a single Cu adatom at a B step (with a triangular microfacet) of Mg(0001) by GGA-PBEsol (remark: the same calculation in r2SCAN+rVV10 missed its lab check on barriers; the adatom is metastable, as it's lower once it enters or rearranges the surface) -> hopping barrier on the upper terrace 0.020 eV, hopping barrier along the step's foot 0.260 eV, barrier for descending the step by a hop, from its upper edge 0.383 eV, Ehrlich-Schwoebel barrier by a hop (descent saddle less terrace saddle) 0.267 eV, barrier for descending the step by exchange, from its upper edge 0.001 eV, Ehrlich-Schwoebel barrier by exchange (descent saddle less terrace saddle) -0.115 eV
non-crystalline Ga-Zn oxide of metal composition Ga:Zn = 1:2, O atom (bonded to 1 Ga and 3 Zn at 1.92 to 2.06 Å), no defects, quench #3 by r²SCAN (remark: such values missed their lab check; a learned potential made the glass) -> quadrupole coupling C_Q of ¹⁷O -1.99 MHz, field-gradient asymmetry η 0.29